Calculated properties

Formula; System; Method; Remark; Removal energy at the easiest site found, with any ligands taken from the surface [eV]
H-capped 4H-SiC(0001) with 12.2 H per nm² swapped for I (one H on every top Si before exchange); removal of one surface atom as CI4(g), in-plane supercell area: 0.98 nm2; r2SCAN+rVV10; "not checked against measurements; a rebuilt layer, which a real surface needn't reach; an upper bound; on the hexagonally stacked one of this polytype's two terraces"; 4.29
HfN(100) slab, initially bare, with F surface coverage of 19.6 atoms per square nanometre; removal of one surface atom as NF3(g), in-plane supercell area: 0.81 nm2; RPBE//r2SCAN+rVV10; "not checked against measurements; a rebuilt layer, which a real surface needn't reach; an upper bound; its electronic state is in doubt; the slab may be too thin"; 15.13
InP(110) slab, initially bare, with O surface coverage of 8.2 atoms per square nanometre; removal of one surface atom as PO(g), in-plane supercell area: 1.47 nm2; RPBE//r2SCAN+rVV10; "not checked against measurements; a rebuilt layer, which a real surface needn't reach; an upper bound"; 4.04
initially bare Ru(0001), after adsorbing 11.9 I per nm²; removal of one surface atom as RuI4(g), 0.76 nm² cell; r2SCAN+rVV10; "not checked against measurements; a rebuilt layer, which a real surface needn't reach; an upper bound"; 0.83
initially bare cubic TaN(100) after substitution of 5.2 N per nm², each by 3 Cl; removal of one surface atom as Ta(g), in-plane supercell area: 0.77 nm2; rev-vdW-DF2//r2SCAN+rVV10; "not checked against measurements; a rebuilt layer, which a real surface needn't reach; an upper bound; r2SCAN+rVV10's magnetism here may be an artefact; the slab may be too thin; the starting surface has a lower form"; 9.66
rearranged form of fluorinated α-Al2O3(1-102), with terminal F and bridging F, after adsorbing 4.9 HF per nm²; removal of one surface atom as AlF3(g), in-plane supercell area: 1.22 nm2; r2SCAN+rVV10; "not checked against measurements; a rebuilt layer, which a real surface needn't reach; an upper bound"; 3.37
GaAs(110) slab, initially bare, with O surface coverage of 8.9 atoms per square nanometre; removal of one surface atom as GaO(g), in-plane supercell area: 1.35 nm2; HSE06//r2SCAN+rVV10; "not checked against measurements; a rebuilt layer, which a real surface needn't reach; an upper bound"; 5.93
β-Si3N4(0001) with 6.0 OH and 6.0 NH per nm², after adsorbing 4.0 HF per nm²; removal of one surface atom as NH3(g), in-plane supercell area: 1.50 nm2; RPBE//r2SCAN+rVV10; "not checked against measurements; a rebuilt layer, which a real surface needn't reach; an upper bound; the starting surface has a lower form"; 0.14
SrO-terminated (001) surface of tetragonal SrTiO3, bare before adsorbing 14.9 HF per nm²; removal of one surface atom as SrF2(g), in-plane supercell area: 1.21 nm2; HSE06//r2SCAN+rVV10; "not checked against measurements; a rebuilt layer, which a real surface needn't reach; an upper bound"; 3.90
Cl-passivated Ge(111) slab, one Cl per top Ge atom, with 6.4 Cl per square nanometre adsorbed on it; removal of one surface atom as GeCl2(g), in-plane supercell area: 1.25 nm2; r2SCAN+rVV10; "not checked against measurements; a rebuilt layer, which a real surface needn't reach; an upper bound"; 0.88
fluorinated anatase TiO2(101) slab with 5.2 terminal F nm⁻² and 5.2 bridging F nm⁻², in which 3.4 O nm⁻² have been exchanged, each for 2 F; removal of one surface atom as TiF4(g), in-plane supercell area: 1.16 nm2; RPBE//r2SCAN+rVV10; "not checked against measurements; a rebuilt layer, which a real surface needn't reach; an upper bound"; 0.29
clean (10-10) surface of AlN following HBr adsorption to a coverage of 9.7 molecules/nm²; removal of one surface atom as NH3(g), in-plane supercell area: 0.93 nm2; RPBE//r2SCAN+rVV10; "not checked against measurements; a rebuilt layer, which a real surface needn't reach; an upper bound"; 2.35
initially bare Si(111), with adatoms and rest atoms (2×2), after adsorbing 11.7 F per nm²; removal of one surface atom as SiF4(g), 1.53 nm² cell; r2SCAN+rVV10; "not checked against measurements; a rebuilt layer, which a real surface needn't reach; an upper bound"; 1.86
initially bare W(110), after adsorbing 4.7 I per nm²; removal of one surface atom as W(g), 0.85 nm² cell; RPBE//r2SCAN+rVV10; "not checked against measurements; an upper bound"; 9.00
clean Rh(111) surface after uptake of 4.0 F atoms/nm²; removal of one surface atom as Rh(g), in-plane supercell area: 0.75 nm2; rev-vdW-DF2//r2SCAN+rVV10; "not checked against measurements; an upper bound; r2SCAN+rVV10's magnetism here may be an artefact"; 6.94
initially bare Si-Co-Si-trilayer-terminated CoSi2(111) after adsorption of 16.4 S per nm²; removal of one surface atom as SiS(g), in-plane supercell area: 1.10 nm2; r2SCAN+rVV10; "not checked against measurements; a rebuilt layer, which a real surface needn't reach; an upper bound; may include the layer's own relaxation"; 3.73
clean Au(100) surface after uptake of 5.9 Cl atoms/nm²; removal of one surface atom as AuCl3(g), in-plane supercell area: 1.34 nm2; RPBE//r2SCAN+rVV10; "not checked against measurements; an upper bound"; 2.08
diamond(100)-(2×1), with one H on each dimer atom, after replacing 7.9 H per nm² by Br; removal of one surface atom as CBr(g), in-plane supercell area: 1.01 nm2; rev-vdW-DF2//r2SCAN+rVV10; "not checked against measurements; an upper bound"; 8.95
non-crystalline Si2N2O with surface densities of 1.7 NH2, 3.4 OH and 3.4 NH per nm², after adsorbing 5.1 HCl per nm²; removal of one surface atom as H2O(g), in-plane supercell area: 1.18 nm2; HSE06//r2SCAN+rVV10; "not checked against measurements; a rebuilt layer, which a real surface needn't reach; an upper bound; one patch of a glass that a learned potential made; the starting surface has a lower form"; 2.04
GaN(0001), with three F for every four top Ga atoms, after replacing 3.8 N per nm² by 3 F each; removal of one surface atom as GaF3(g), in-plane supercell area: 1.05 nm2; rev-vdW-DF2//r2SCAN+rVV10; "not checked against measurements; a rebuilt layer, which a real surface needn't reach; an upper bound; the polar slab has an unscreened field"; 2.12
clean Nb(110) surface after uptake of 26.1 F atoms/nm²; removal of one surface atom as NbF4(g), in-plane supercell area: 0.92 nm2; r2SCAN+rVV10; "not checked against measurements; a rebuilt layer, which a real surface needn't reach; an upper bound"; 2.47
clean Ag(111) surface after uptake of 27.8 O atoms/nm²; removal of one surface atom as Ag(g), in-plane supercell area: 0.86 nm2; RPBE//r2SCAN+rVV10; "not checked against measurements; a rebuilt layer, which a real surface needn't reach; an upper bound; the slab may be too thin"; 2.15
rearranged form of bare C54-TiSi2(001), after adsorbing 0.6 F per nm²; removal of one surface atom as Ti(g), 1.57 nm² cell; r2SCAN+rVV10; "not checked against measurements; a rebuilt layer, which a real surface needn't reach; an upper bound"; 6.91
asymmetric-dimer Si0.5Ge0.5(100)-p(2×2) dosed from the pristine state to 9.8 adsorbed O per nm²; removal of one surface atom as GeO(g), in-plane supercell area: 1.23 nm2; rev-vdW-DF2//r2SCAN+rVV10; "not checked against measurements; a rebuilt layer, which a real surface needn't reach; an upper bound; one random arrangement of the alloy"; 5.17